Relaxed structures from a DFT study of interstitial H near the interface of SiO2 on Si(111)

They can include metastable forms and reference structures, such as a clean host or a free molecule. Learned potentials proposed many of the starting structures, and made any amorphous part.

A periodic cell (H13O170Si364, net moment 1 μB), relaxed in HSE06:
547
Lattice="11.5491 13.3358 0 -11.5491 13.3358 0 -0.2515 0.7446 30.4363" pbc="T T T"
Si -2.006 3.62 0.552
Si 7.605 13.542 0.648
Si -2.002 16.948 0.577
Si -0.109 0.281 0.705
Si 0.022 6.908 0.741
Si 3.758 6.93 0.742
Si -5.955 10.336 0.689
Si -1.968 10.258 0.691
Si 1.85 10.277 0.741
Si 5.599 10.334 0.695
Si -3.915 13.531 0.693
Si -0.101 13.612 0.711
Si 0.026 20.236 0.732
Si 3.752 20.264 0.736
Si -1.971 23.59 0.673
Si 1.847 23.614 0.737
Si 1.951 3.45 0.762
Si -7.775 13.722 0.813
Si 3.785 13.729 0.801
Si 1.958 16.787 0.756
Si -5.871 16.933 0.843
Si 5.676 16.935 0.835
Si -3.937 6.861 0.858
Si -3.933 20.19 0.855
Si -3.966 9.174 1.363
Si 7.586 9.168 1.358
Si -3.897 15.797 1.417
Si 7.651 15.8 1.399
Si -0.094 2.506 1.451
Si 1.895 5.723 1.485
Si -1.941 5.805 1.48
Si -7.799 9.15 1.523
Si -0.058 9.14 1.507
Si 3.752 9.15 1.529
Si -9.702 12.518 1.459
Si -5.87 12.524 1.51
Si -1.989 12.465 1.51
Si 1.858 12.521 1.453
Si 5.677 12.523 1.513
Si 9.539 12.471 1.469
Si -0.084 15.837 1.454
Si -1.937 19.138 1.484
Si 1.895 19.055 1.487
Si -0.061 22.472 1.492
Si -5.884 19.152 1.593
Si 5.661 19.154 1.587
Si -7.727 15.839 1.769
Si 3.824 15.84 1.768
Si -0.077 2.495 3.825
Si -1.962 5.803 3.837
Si -3.932 9.164 3.763
Si 7.618 9.159 3.758
Si -9.7 12.499 3.825
Si 1.854 12.499 3.823
Si 9.548 12.481 3.825
Si -3.898 15.808 3.801
Si -0.073 15.828 3.829
Si 7.65 15.809 3.787
Si -1.96 19.138 3.84
Si 1.874 19.111 3.849
Si -0.072 22.478 3.842
Si 1.875 5.777 3.85
Si -0.068 9.143 3.854
Si -7.772 9.152 3.867
Si 3.778 9.151 3.873
Si -5.85 12.5 3.862
Si -1.988 12.476 3.857
Si 5.694 12.498 3.864
Si -5.861 19.159 3.921
Si 5.686 19.159 3.916
Si -7.753 15.826 4.056
Si 3.795 15.826 4.055
Si -3.904 4.699 4.598
Si -0.056 4.699 4.648
Si -2.011 8.042 4.597
Si 1.857 8.015 4.621
Si -5.833 8.06 4.635
Si 5.717 8.06 4.638
Si -7.777 11.386 4.628
Si -3.922 11.368 4.615
Si -0.058 11.371 4.628
Si 3.767 11.384 4.637
Si 7.626 11.365 4.603
Si -1.986 14.704 4.623
Si 9.559 14.705 4.612
Si -3.902 18.035 4.604
Si -0.055 18.032 4.648
Si -2.011 21.377 4.595
Si 1.853 21.352 4.611
Si -0.072 24.71 4.608
Si 3.783 4.724 4.733
Si -9.72 14.702 4.665
Si -5.799 14.704 4.682
Si 1.831 14.7 4.668
Si 5.75 14.704 4.675
Si 3.782 18.06 4.73
Si -3.903 4.709 6.958
Si -0.058 4.707 6.995
Si -1.999 8.042 6.968
Si 1.863 8.028 6.975
Si -5.83 8.056 6.988
Si 5.719 8.056 6.992
Si -7.763 11.386 6.982
Si -3.911 11.37 6.977
Si -0.063 11.371 6.982
Si 3.775 11.38 6.995
Si 7.636 11.366 6.963
Si -9.71 14.7 7.018
Si -5.813 14.704 7.024
Si -1.988 14.706 6.981
Si 1.839 14.698 7.021
Si 5.734 14.701 7.017
Si 9.558 14.707 6.972
Si -3.902 18.046 6.962
Si -0.057 18.04 6.994
Si -1.999 21.378 6.967
Si 1.86 21.365 6.964
Si -0.071 24.712 6.963
Si 3.788 4.719 7.058
Si 3.786 18.054 7.054
Si 1.858 23.596 7.724
Si -0.085 0.25 7.785
Si -1.989 3.597 7.751
Si 1.856 3.593 7.789
Si -3.915 6.929 7.77
Si -0.065 6.936 7.761
Si 3.794 6.946 7.788
Si 1.853 10.248 7.763
Si -5.836 10.275 7.771
Si -1.987 10.263 7.766
Si 5.709 10.277 7.767
Si -7.761 13.605 7.785
Si -3.898 13.586 7.788
Si -0.083 13.584 7.794
Si 3.787 13.602 7.787
Si 7.65 13.58 7.77
Si -5.813 16.938 7.771
Si -1.988 16.931 7.752
Si 1.856 16.928 7.789
Si 5.733 16.935 7.763
Si -3.915 20.265 7.773
Si -0.066 20.269 7.756
Si 3.79 20.283 7.777
Si -1.989 23.6 7.759
Si -0.087 0.251 10.14
Si -1.987 3.605 10.098
Si 1.86 3.598 10.132
Si -3.915 6.935 10.134
Si -0.05 6.938 10.119
Si 3.798 6.935 10.135
Si 1.85 10.241 10.118
Si -5.83 10.272 10.125
Si -1.983 10.271 10.13
Si 5.712 10.277 10.12
Si -7.759 13.61 10.149
Si -3.907 13.595 10.141
Si -0.087 13.583 10.149
Si 7.641 13.582 10.118
Si -5.804 16.943 10.116
Si -1.986 16.937 10.096
Si 1.86 16.932 10.132
Si 5.741 16.935 10.105
Si -3.915 20.271 10.138
Si -0.052 20.271 10.114
Si 3.792 20.273 10.121
Si -1.982 23.608 10.122
Si 1.865 23.597 10.068
Si 3.786 13.604 10.15
Si -0.078 2.487 10.884
Si -1.973 5.831 10.883
Si 1.877 5.819 10.914
Si -0.077 9.146 10.941
Si -7.766 9.163 10.872
Si -3.901 9.165 10.914
Si 3.791 9.157 10.898
Si -9.696 12.468 10.873
Si -5.831 12.486 10.928
Si 1.85 12.461 10.886
Si 5.717 12.489 10.928
Si -3.889 15.824 10.911
Si -0.078 15.821 10.886
Si 7.658 15.805 10.882
Si -7.736 15.86 10.887
Si 3.811 15.855 10.885
Si -5.838 19.149 10.933
Si 5.704 19.146 10.909
Si -1.977 19.157 10.882
Si 1.874 19.155 10.909
Si -3.91 22.507 10.9
Si -0.046 22.498 10.883
Si -2.011 12.481 10.964
Si 9.539 12.483 10.954
Si -0.073 2.492 13.224
Si -1.956 5.837 13.229
Si 3.797 9.15 13.241
Si 1.84 12.445 13.229
Si -9.705 12.455 13.217
Si -0.073 15.824 13.226
Si 7.673 15.802 13.228
Si -7.721 15.89 13.23
Si 3.824 15.883 13.229
Si -1.959 19.161 13.227
Si -0.031 22.506 13.236
Si 3.781 22.495 13.212
Si 1.891 5.817 13.273
Si -0.09 9.138 13.314
Si -3.895 9.169 13.274
Si -5.834 12.485 13.288
Si -2.038 12.491 13.335
Si 5.712 12.494 13.29
Si 9.512 12.494 13.324
Si -3.873 15.838 13.267
Si -5.846 19.137 13.299
Si 5.698 19.135 13.268
Si 1.887 19.152 13.269
Si -3.903 22.517 13.254
Si -9.649 14.717 13.828
Si 1.897 14.71 13.834
Si -3.873 4.7 13.927
Si -5.837 8.047 13.943
Si -0.043 4.708 14.018
Si 1.877 8.04 14.032
Si 5.734 8.04 13.998
Si -7.774 11.363 14.02
Si 3.781 11.363 14.023
Si -5.819 14.739 13.992
Si 5.726 14.746 14.01
Si -0.043 18.04 14.021
Si -3.877 18.07 14.03
Si -1.964 21.392 13.968
Si 1.887 21.373 14.036
Si -0.104 24.719 14.044
Si -2.021 8.017 14.133
Si -0.111 11.375 14.067
Si -1.967 14.73 14.112
Si 9.584 14.728 14.111
Si -3.951 11.355 14.18
Si 7.597 11.362 14.169
Si -7.768 18.068 14.201
Si 3.781 18.067 14.18
Si -9.61 14.695 16.109
Si 1.93 14.689 16.116
Si 7.701 17.998 16.239
Si -5.84 8.044 16.259
Si 5.724 8.057 16.325
Si -5.83 14.724 16.32
Si 5.718 14.756 16.349
Si -1.876 21.405 16.281
Si -0.014 4.718 16.363
Si 1.876 8.041 16.374
Si -7.817 11.344 16.367
Si -0.176 11.367 16.424
Si 3.735 11.358 16.366
Si -0.02 18.043 16.368
Si -3.852 18.06 16.372
Si 1.904 21.368 16.391
Si -0.168 24.712 16.4
Si -2.061 7.951 16.53
Si 9.611 14.748 16.503
Si -1.944 14.75 16.497
Si -4.003 11.327 16.599
Si 7.533 11.339 16.585
Si 3.78 18.07 16.625
Si -7.764 18.074 16.651
Si -11.465 13.633 17.042
Si -7.748 13.586 17.015
Si 0.068 13.629 17.05
Si 3.802 13.597 17.021
Si 1.82 3.459 17.148
Si 1.769 10.274 17.078
Si -3.934 13.637 17.147
Si 7.61 13.646 17.147
Si 1.821 16.791 17.148
Si 5.813 16.982 17.149
Si -0.025 20.265 17.139
Si 1.758 23.603 17.081
Si -1.923 3.684 17.23
Si -4.084 6.791 17.153
Si -0.027 6.931 17.168
Si -5.757 16.914 17.184
Si 3.832 7.073 17.311
Si -5.997 10.157 17.271
Si -2.059 10.17 17.31
Si 5.543 10.175 17.292
Si -1.93 17.014 17.257
Si 3.874 20.387 17.297
Si -2.065 23.521 17.262
Si -4.327 20.057 17.524
H -3.224 20.718 18.274
H -7.789 13.641 18.494
H 3.753 13.64 18.5
O -10.98 13.784 18.619
O 0.537 13.799 18.629
O 1.504 2.997 18.719
O -4.615 6.464 18.704
O 1.677 10.29 18.709
O 1.529 16.331 18.722
O 1.618 23.623 18.709
O 7.396 13.845 18.77
O -4.125 13.859 18.768
O -5.512 16.913 18.83
O 6.163 17.213 18.754
O -5.322 19.52 18.751
O -1.807 3.917 18.867
O 3.955 7.54 18.91
O -6.322 9.854 18.881
O 5.222 9.871 18.903
O -1.814 17.215 18.899
O 4.149 20.777 18.901
O -2.042 23.264 18.902
O -2.007 9.977 18.96
Si 0.185 6.833 19.502
Si -10.359 14.967 19.534
Si 1.186 14.972 19.537
Si 0.103 20.158 19.483
Si 6.584 18.506 19.645
Si -5.226 18.237 19.729
Si -7.023 8.73 19.847
H 1.14 19.166 19.846
H 1.226 5.856 19.889
Si 4.482 8.764 19.864
O -1.277 6.278 20.033
O -1.354 19.601 20.028
O 0.613 8.298 20.107
O -3.599 11.683 20.09
O 7.944 11.654 20.068
Si -3.542 13.289 20.143
Si 8.008 13.261 20.127
O 0.564 21.611 20.097
Si 1.586 22.881 20.133
Si -2.004 4.827 20.205
Si 1.608 9.587 20.15
Si -2.116 18.162 20.188
O 9.533 13.742 20.277
O -2.032 13.798 20.344
O 2.521 14.422 20.259
O -9.013 14.459 20.265
O -3.724 18.259 20.327
Si -2.676 23.695 20.329
Si -2.669 10.395 20.374
O -3.597 4.906 20.462
O 3.114 22.51 20.499
O 3.131 9.276 20.59
O 0.101 1.876 20.695
O 0.106 15.25 20.7
O 5.328 18.705 20.661
O -6.391 18.294 20.852
O -3.582 9.243 21.034
O -3.594 22.555 21.001
O -6.037 8.51 21.136
O 5.502 8.456 21.107
O 1.063 10.687 21.182
O 1.091 23.972 21.205
O -4.387 13.826 21.372
O 7.206 13.813 21.38
Si -0.928 14.241 21.425
Si 10.599 14.202 21.392
O -1.519 24.027 21.385
O -1.37 4.165 21.518
O -1.54 10.741 21.454
O 4.758 14.697 21.526
O -6.802 14.773 21.565
O -1.591 17.521 21.557
Si -8.4 14.836 21.701
Si 3.163 14.788 21.685
O -0.179 12.916 21.947
O -0.201 26.216 21.933
Si 6.697 9.101 22.014
Si -4.843 9.158 22.045
Si -0.151 11.306 22.018
Si -0.152 24.604 21.997
O -8.864 16.33 22.138
O 2.726 16.288 22.116
Si 5.192 18.833 22.269
Si -5.54 14.219 22.384
Si 6.024 14.187 22.372
Si -6.462 18.667 22.422
O 1.36 6.93 22.616
O 6.303 10.539 22.64
O -5.227 10.619 22.622
O -1.537 15.125 22.642
O 9.911 15.092 22.564
O 1.405 20.186 22.575
O -4.913 6.077 22.674
O -4.994 19.276 22.694
Si -1.158 3.291 22.846
O 3.875 6.342 22.812
O -8.919 13.802 22.842
O 2.635 13.775 22.839
O 3.946 19.764 22.753
Si -1.153 16.695 22.857
H 0.622 20.59 22.949
H 0.618 7.405 22.99
O 0.409 16.838 23.118
O 5.121 17.421 23.052
O 5.587 12.922 23.239
O 0.369 3.221 23.274
O -5.993 12.969 23.267
O -4.438 8.387 23.432
O -4.945 15.325 23.383
O 6.562 15.302 23.391
O -6.554 17.372 23.38
O -4.426 21.616 23.357
Si 1.93 3.359 23.532
O 0.01 10.83 23.539
Si 1.956 16.736 23.474
O -0.02 24.146 23.527
Si 2.471 6.343 23.636
Si 2.553 19.679 23.599
Si 6.032 11.529 23.881
Si -5.52 11.572 23.886
Si -4.524 6.879 24.003
O 2.429 18.143 24.042
Si -4.544 20.133 23.975
O -1.885 3.985 24.094
O 2.226 4.821 24.07
Si 5.972 16.589 24.137
O -1.828 17.297 24.179
Si -5.547 16.5 24.285
Si 2.239 14.046 24.393
Si -9.271 14.051 24.411
O -3.133 6.301 24.624
O 2.261 15.641 24.622
O -3.144 19.586 24.601
O -10.791 13.621 24.689
O 0.733 13.575 24.668
O -9.153 15.639 24.665
O -6.741 11.043 24.792
O 4.799 11.06 24.805
O 7.208 17.366 24.798
O 7.317 11.735 24.859
O -4.243 11.791 24.873
H -1.717 13.124 24.904
H 9.864 13.117 24.874
O -4.303 17.31 24.879
Si 0.704 23.906 24.938
O 2.283 24.211 24.919
Si 0.704 10.587 24.963
O 2.28 10.901 24.97
O 2.366 20.472 25.009
Si -2.919 4.734 25.05
O 2.353 7.133 25.05
Si -2.895 18.047 25.096
O -5.75 19.942 25.057
O 5.801 19.958 25.053
O 0.581 9.024 25.298
O -8.242 13.233 25.344
O 3.292 13.271 25.343
O 0.578 22.347 25.288
O 4.99 16.195 25.356
O -6.403 15.962 25.537
Si -8.02 11.648 25.57
Si 3.533 11.688 25.586
Si -0.457 13.063 25.64
Si -0.436 26.402 25.629
O -0.032 11.54 26.037
O -0.001 24.879 26.016
Si 1.451 7.94 26.116
Si 1.462 21.262 26.089
Si 7.528 11.973 26.45
Si -4.052 12.005 26.47
O -2.459 4.629 26.598
O -2.434 17.982 26.644
Si -5.826 19.594 26.639
Si 5.727 19.605 26.636
O 7.514 13.539 26.835
O -2.647 11.342 26.932
O 8.928 11.295 26.9
O -4.111 13.567 26.873
Si 5.078 16.59 26.921
O 0.315 7.147 26.976
O 10.961 13.944 26.964
O -0.571 13.964 26.962
Si -6.431 16.546 27.041
O -5.789 18.032 27.024
O 5.788 18.043 27.024
O 0.333 20.463 26.958
O -4.521 7.028 27.172
O 2.451 8.587 27.212
O -7.818 11.425 27.163
O 3.757 11.479 27.178
O -4.509 20.326 27.175
O 2.459 21.911 27.188
O 4.363 6.813 27.271
O -5.22 11.255 27.259
O 6.354 11.264 27.27
O 4.357 20.134 27.268
O -7.91 16.631 27.643
O 3.632 16.655 27.609
O 5.913 15.461 27.701
O -0.621 3.136 27.794
O -0.95 9.39 27.79
O -3.025 15.722 27.801
O 8.478 15.743 27.811
O -0.59 16.482 27.83
O -0.929 22.703 27.79
Si -2.13 3.7 27.885
O -9.988 15.103 27.931
Si -2.105 17.03 27.912
Si -0.035 1.648 28.049
Si 3.755 8.088 28.028
O -6.68 9.225 28.035
O 4.87 9.245 28.017
Si -6.563 10.83 28.002
Si 5.003 10.849 28.004
Si -4.22 14.69 28.03
Si 7.295 14.684 27.953
O 1.582 15.095 27.95
O -5.591 15.528 27.959
Si 3.748 21.409 28.025
O -2.098 7.065 28.111
Si -0.666 7.808 28.087
Si -2.266 10.291 28.099
Si -0.015 14.985 28.064
O -2.081 20.38 28.106
Si -0.646 21.119 28.077
Si -2.252 23.597 28.084
O -3.503 9.251 28.245
O -3.49 22.56 28.227
Si -3.595 7.642 28.303
Si -3.581 20.951 28.298
Si -8.875 15.952 28.729
Si 2.699 15.967 28.718
O -2.319 4.423 29.328
O 7.297 14.076 29.447
O -2.321 17.742 29.354
O -0.457 1.082 29.5
O -0.008 7.648 29.544
O 3.398 7.687 29.538
O -2.089 11.094 29.483
O 5.061 11.35 29.527
O -6.502 11.35 29.521
O -4.129 14.034 29.496
O -0.45 14.403 29.505
O 0.009 20.955 29.536
O 3.376 21.009 29.531
O -2.093 24.414 29.464
O 1.973 3.798 29.607
O -8.066 14.887 29.65
O 3.528 14.916 29.641
O 1.994 17.143 29.602
O -4.282 7.245 29.691
H 1.612 10.982 29.686
O -4.267 20.566 29.69
H 1.613 24.327 29.682
H -6.282 17.702 29.801
H 5.261 17.696 29.792
